Formula; Space group; Method; Result
KNaIn2Br8; I-4m2; r2SCAN+rVV10; "mean Bader atomic volume of potassium 20.9 Å3; mean Bader atomic volume of sodium 11.0 Å3; mean Bader atomic volume of indium 19.2 Å3; mean Bader atomic volume of bromine 43.6 Å3"
Y4Pt5Cu; C2/m; r²SCAN; "mean Bader atomic volume of yttrium 14.6 Å3; mean Bader atomic volume of platinum 25.8 Å3; mean Bader atomic volume of copper 14.1 Å3"
TiSnSe₂; R3̄m; r²SCAN; "mean Bader atomic volume of titanium 9.7 Å3; mean Bader atomic volume of tin 31.6 Å3; mean Bader atomic volume of selenium 27.7 Å3"
Cs₄AuHCl₂; P2/m; r2SCAN+rVV10; "mean Bader atomic volume of cesium 41.2 Å3; mean Bader atomic volume of gold 47.6 Å3; mean Bader atomic volume of hydrogen 25.9 Å3; mean Bader atomic volume of chlorine 39.6 Å3"
TbNi3Ga2; P6/mmm; r²SCAN; "mean Bader atomic volume of terbium 16.6 Å3; mean Bader atomic volume of nickel 14.0 Å3; mean Bader atomic volume of gallium 14.6 Å3"
CrTiV2O10; P-4m2; r2SCAN+rVV10; "mean Bader atomic volume of chromium 7.0 Å3; mean Bader atomic volume of titanium 8.4 Å3; mean Bader atomic volume of vanadium 6.6 Å3; mean Bader atomic volume of oxygen 14.8 Å3"
C₁₂H₈O₁₄Sr₂; P1̄; r2SCAN+rVV10; "mean Bader atomic volume of strontium 16.4 Å3; mean Bader atomic volume of hydrogen 2.9 Å3; mean Bader atomic volume of carbon 7.2 Å3; mean Bader atomic volume of oxygen 16.6 Å3"
Sc₂S₃; Fddd; r²SCAN; "mean Bader atomic volume of scandium 10.0 Å3; mean Bader atomic volume of sulfur 28.9 Å3"
AuGeAs; C2; r²SCAN; "mean Bader atomic volume of gold 25.1 Å3; mean Bader atomic volume of germanium 18.7 Å3; mean Bader atomic volume of arsenic 21.5 Å3"
NiAu; P4/nmm; r²SCAN; "mean Bader atomic volume of nickel 10.8 Å3; mean Bader atomic volume of gold 17.4 Å3"
Y₄SbP₂; Cmcm; r2SCAN+rVV10; "mean Bader atomic volume of yttrium 18.2 Å3; mean Bader atomic volume of antimony 44.0 Å3; mean Bader atomic volume of phosphorus 31.9 Å3"
Hf3Co2Ru; P4/mmm; r²SCAN; "mean Bader atomic volume of hafnium 13.7 Å3; mean Bader atomic volume of cobalt 17.7 Å3; mean Bader atomic volume of ruthenium 21.0 Å3"
Sr₂Ag₃Sn; Pmc2₁; r²SCAN; "mean Bader atomic volume of strontium 20.6 Å3; mean Bader atomic volume of silver 28.4 Å3; mean Bader atomic volume of tin 33.3 Å3"
MgAg3In; P21/c; r²SCAN; "mean Bader atomic volume of magnesium 6.5 Å3; mean Bader atomic volume of silver 21.8 Å3; mean Bader atomic volume of indium 22.6 Å3"
ordered Sr₀.₅Ca₀.₅Mg₃; Amm2; r²SCAN; "mean Bader atomic volume of strontium 22.8 Å3; mean Bader atomic volume of calcium 17.7 Å3; mean Bader atomic volume of magnesium 31.2 Å3"
Ca3Si4; P63/m; r²SCAN; "mean Bader atomic volume of calcium 14.4 Å3; mean Bader atomic volume of silicon 28.3 Å3"
Cs3Ce3SnSe8; R-3m; r2SCAN+rVV10; "mean Bader atomic volume of cesium 38.7 Å3; mean Bader atomic volume of cerium 21.0 Å3; mean Bader atomic volume of tin 19.8 Å3; mean Bader atomic volume of selenium 38.8 Å3"
V₆AlP; Pm3̄; r²SCAN; "mean Bader atomic volume of vanadium 11.9 Å3; mean Bader atomic volume of aluminum 14.0 Å3; mean Bader atomic volume of phosphorus 17.7 Å3"
BaPd₂S₃; P4₁2₁2; r²SCAN; "mean Bader atomic volume of barium 28.4 Å3; mean Bader atomic volume of palladium 20.1 Å3; mean Bader atomic volume of sulfur 24.9 Å3"
Hf₄CoNi; I422; r²SCAN; "mean Bader atomic volume of hafnium 17.6 Å3; mean Bader atomic volume of cobalt 18.7 Å3; mean Bader atomic volume of nickel 18.4 Å3"
Ni₂PtIn; I4̄m2; r²SCAN; "mean Bader atomic volume of nickel 11.7 Å3; mean Bader atomic volume of platinum 18.9 Å3; mean Bader atomic volume of indium 13.8 Å3"
C₁₂H₁₄Br₂N₂PdS; P1̄; r2SCAN+rVV10; "mean Bader atomic volume of nitrogen 11.0 Å3; mean Bader atomic volume of hydrogen 6.2 Å3; mean Bader atomic volume of palladium 19.7 Å3; mean Bader atomic volume of carbon 10.0 Å3; mean Bader atomic volume of sulfur 19.0 Å3; mean Bader atomic volume of bromine 38.3 Å3"
CaIrGe₂; Cmcm; r²SCAN; "mean Bader atomic volume of calcium 14.0 Å3; mean Bader atomic volume of iridium 24.8 Å3; mean Bader atomic volume of germanium 20.6 Å3"
K₂Be₅As₄; Cmcm; r²SCAN; "mean Bader atomic volume of potassium 17.5 Å3; mean Bader atomic volume of beryllium 2.9 Å3; mean Bader atomic volume of arsenic 34.1 Å3"
Y₃Fe₄B₄C₃; I4/mmm; r²SCAN; "mean Bader atomic volume of yttrium 13.1 Å3; mean Bader atomic volume of iron 12.5 Å3; mean Bader atomic volume of boron 8.1 Å3; mean Bader atomic volume of carbon 15.6 Å3"
NiSc₇Br₁₂; R3̄; r2SCAN+rVV10; "mean Bader atomic volume of nickel 27.7 Å3; mean Bader atomic volume of scandium 11.6 Å3; mean Bader atomic volume of bromine 34.0 Å3"
LaAgGa; Pmma; r²SCAN; "mean Bader atomic volume of lanthanum 24.2 Å3; mean Bader atomic volume of silver 26.7 Å3; mean Bader atomic volume of gallium 23.4 Å3"
LaMoFe₁₁; Imm2; r²SCAN; "mean Bader atomic volume of lanthanum 19.6 Å3; mean Bader atomic volume of molybdenum 15.9 Å3; mean Bader atomic volume of iron 13.2 Å3"
HfNiSb; F4̄3m; r²SCAN; "mean Bader atomic volume of hafnium 15.1 Å3; mean Bader atomic volume of nickel 15.2 Å3; mean Bader atomic volume of antimony 25.8 Å3"
Rb₂Pa₂PuSe₆; C2/m; r2SCAN+rVV10; "mean Bader atomic volume of rubidium 29.6 Å3; mean Bader atomic volume of protactinium 22.0 Å3; mean Bader atomic volume of plutonium 22.8 Å3; mean Bader atomic volume of selenium 38.9 Å3"
Y12Pd6Al; Im-3; r²SCAN; "mean Bader atomic volume of yttrium 20.9 Å3; mean Bader atomic volume of palladium 31.3 Å3; mean Bader atomic volume of aluminum 46.6 Å3"
ScMgAu; Pnma; r²SCAN; "mean Bader atomic volume of scandium 11.9 Å3; mean Bader atomic volume of magnesium 7.3 Å3; mean Bader atomic volume of gold 40.0 Å3"